Simulation summary

harmonic transition-state theory on optB88-vdW//rev-vdW-DF2 run on the reaction CoCp(CO)2* → Co(CO)2* + (Cp)* on Si-terminated CoSi2(111) precovered with 2.0 (Cp) per nm², 1.49 nm² cell (remark: the same calculation in rev-vdW-DF2 missed its lab check on clean surfaces' barriers; the layer rearranges into a higher form than its reference, and a lower one may exist; the search may have missed a lower arrangement of the layer; DFT didn't follow the whole path; may be too fast, as any rise to the separated fragments isn't counted) finished: log10(k_1/s⁻¹), forward step, T = 200 °C = 3.0, log10(k_1/s⁻¹), forward step, T = 300 °C = 4.9, log10(k_1/s⁻¹), forward step, T = 400 °C = 6.3
rev-vdW-DF2 on r²SCAN+rVV10 geometries run on amorphous SiO2 of ordinary density, built by bond switching, one Xe atom, at one cell's lowest site, centred 3.22 Å from the nearest atom of the undisturbed glass, closest contact Xe to O 3.30 Å (remark: not checked against measurements; the glass is a bond-switching model) finished: solution energy (relative to the free gas, negative if bound) = -0.16 eV
ωB97M-V//ωB97X-D3(BJ) run on gaseous Ru(CO)4(PH3), name: tetracarbonyl(phosphine)ruthenium (remark: not checked against measurements) finished: electron affinity (adiabatic, anion in loosely held pieces) = 0.63 eV, anion VDE (anion is a weakly bound complex of fragments) = 2.31 eV
HSE06-D3//r²SCAN+rVV10 run on Ta(NtBu)(NEt2)3 adsorbed on Si(110), with one H on each top Si atom, coverage 0.60 per nm², intact (remark: not checked against measurements) finished: adsorption energy, defined as E(adsorbate/surface) − E(surface) − E(free adsorbate) = -0.96 eV
DFT-HSE06 run on wurtzite aluminium nitride, substitutional Sr on the Al site, charge 0, spin 1/2, about Cs symmetry, nucleus: Al with 4 N at 1.85 to 1.90 Å, 1.9 Å from the atom with the most spin, mean of 2 alike finished: Voronoi spin population of the atom = -0.005 electrons, spin-up minus spin-down s occupation in the atom's PAW sphere = -0.003 electrons, p contribution to the site's PAW-sphere spin magnetisation = -0.006 electrons, atomic d spin population ρ_d (PAW sphere) = 0.003 electrons
r²SCAN on r²SCAN+rVV10 geometries run on clean monoclinic HfO2(001) surface, Si atom (bonded to 3 Cl and Si, and to 2 O of the surface) of intact adsorbed Si2Cl6, coverage 0.95 per nm² (remark: the surface is metastable, as it has a lower form; at best metastable, as a reacted form is lower) finished: Si Bader charge (ground state) = 2.77 e, Bader atomic charge q(Si) in the core-hole final state, hole charge counted = 1.97 e, adsorbate's uptake of Bader electrons in response to core ionisation (overstates the charge transfer) = 0.43
PBE0-D3(BJ)//ωB97X-D3(BJ) run on MoCl4 + CH3SH → Mo(CH3S)Cl3 + HCl (gas-phase protonolysis) (remark: the same calculation in ωB97M-V missed its lab check on transition metals' reaction enthalpies) finished: Δ_rH(298 K) = 6.2 kJ/mol
DFT-r2SCAN run on hexagonal germanium(IV) oxide, complex formed by a Ge monovacancy and substitutional P on the Ge site, charge -3 finished: Bader charge on a single O atom at 3.7 Å from the defect centre = -1.43 e, Bader charge on a single O atom at 3.8 Å from the defect centre = -1.24 e, Bader charge on a single O atom at 3.9 Å from the defect centre = -1.26 e, Bader charge on a single O atom at 4.0 Å from the defect centre = -1.43 e, Bader charge on a single Ge atom at 4.0 Å from the defect centre = 2.49 e, Bader charge on a single O atom at 4.1 Å from the defect centre = -1.24 e
DFT-r2SCAN run on Cl_O in amorphous In-Ga oxide (In:Ga = 1:5), at an O site originally bonded to Ga at 1.85 Å, Ga at 1.90 Å, Ga at 1.91 Å (remark: a learned potential made the glass; not checked against measurements; one site in one model; includes a lasting rearrangement of the glass) finished: O vacancy filling energy relative to ½Cl2 (q = 0 empty, q = +1 filled, E_F at the CBM, negative if exothermic) = -1.30 eV, O vacancy filling energy relative to ½Cl2 (q = +2 empty, q = +1 filled, E_F at the CBM, negative if exothermic) = -1.37 eV
r²SCAN molecular dynamics run on InGaAs2, recoiling Ga atom, CuAu-ordered zinc blende structure, bonded to 4 As, 144-atom cell at 0 K, kicked along [0.79 -1 -0.08], 30° from pointing at a bonded neighbour, on a line that passes 0.6 Å from the Ga atom 4.1 Å ahead (remark: not checked against measurements) finished: displacement threshold energy E_d for creating a stable defect of any kind = 12.5 eV, displacement threshold energy E_d for creating a Frenkel pair of any atom = 12.5 eV
ωB97M-V//ωB97X-D3(BJ) run on gas-phase ligand-exchange reaction NbI5 + SiH(CH3)3 → NbHI4 + SiI(CH3)3 (remark: not checked against measurements) finished: Δ_rH(298 K) = -31.9 kJ/mol, reaction free energy ΔG at 100 °C and 1 bar = -35.6 kJ/mol, reaction free energy ΔG at 200 °C and 1 bar = -37.0 kJ/mol, reaction free energy ΔG at 300 °C and 1 bar = -38.6 kJ/mol, reaction free energy ΔG at 400 °C and 1 bar = -40.2 kJ/mol
DFT-r2SCAN run on hexagonal dipalladium silicide [P-62m], indium impurity atoms dissolved, rich limits set by the pure elements or spontaneous vacancies, ignoring other compounds (remark: this method missed its lab check; this route is in doubt) finished: equilibrium activation energy for diffusion by the Pd vacancy mechanism, relative to its most stable site (Pd-rich limit) = 5.45 eV, equilibrium activation energy Q for diffusion via Pd vacancies in the Si-rich limit, measured from its lowest-energy site = 1.54 eV
PBEsol ΔSCF on r²SCAN+rVV10 geometries run on clean rutile TiO2(110), surface O atom (bonded to H and 2 Ti; donating an H bond to N; level with the adsorbate-free surface's top heavy atom) beside the adsorbed product of the step NH3 → NH2* + H* (NH3 dissociates at a bond to H), coverage 0.87 per nm² (remark: the product may have lower forms) finished: BE(O 1s) relative to E_vac of the surface prior to adsorption (single-line experimental calibration) = 536.86 eV, ΔBE(O 1s) vs. the substrate peak = 0.75 eV
LAK with a full core hole on r²SCAN geometries run on amorphous Ga-Zn mixed oxide with a molar Ga-to-Zn ratio of 5:1, O atom (neighbours Ga at 1.83 Å (which has 4 O), Ga at 1.92 Å (4 O), Ga at 1.96 Å (5 O), Zn at 2.39 Å (5 O); 3.71 Å from the defect) at an O vacancy (charge +2; the missing O was bonded to 3 Ga; nearest metals Ga at 1.9 Å, Ga at 2.6 Å, Ga at 2.8 Å, Ga at 3.0 Å and Ga at 3.0 Å), 1 eV broadening, energy scale calibrated to ZnO's measured peak (remark: such values missed their lab check; a learned potential made the glass; includes a lasting rearrangement of the glass) finished: onset energy of the oxygen K-edge NEXAFS spectrum at the 0.25 Mb level = 532.83 eV, O K-edge XAS centroid (528–548 eV) = 538.73 eV, O K-edge XAS peak position (1st of 3 peaks) = 534.3 eV, absorption peak position E_peak at the O K edge (peak 2 of 3) = 536.2 eV, O K-edge XANES peak position (peak 3 of 3) = 540.8 eV
r²SCAN ΔSCF on HSE06 geometries run on Si0.75Ge0.25(001)/SiO2 heterostructure with the Si0.75Ge0.25 epitaxially strained to Si, Si atom (bonded to 2 Si at 2.31 to 2.34 Å and 1 Ge at 2.44 Å; 0.0 Å from the defect's centre; 0.7 Å into the Si0.75Ge0.25 from the interface) at a Si dangling bond (backed by two Si and one Ge, a centre of the Pb family) (charge -1; 0.7 Å into the Si0.75Ge0.25 from the interface) in a stack (remark: atoms' shifts narrowly missed their lab check; one small model of the interface; the alloy is an ordered stand-in; the frozen core made Si's shifts 12% too large in test molecules) finished: Si 2p BE shift vs. the same atom without the defect = -1.46 eV
HSE06 on r²SCAN+rVV10 geometries run on polar orthorhombic (Pca21) HfO2 with Y on 3.12% of the cation sites and H on 1.56% of the anion sites, stress-free, one quasi-random Hf31YO63H cell, uniform polarization reversal through the tetragonal structure finished: calculated bandgap energy (at the transition state) = 6.16 eV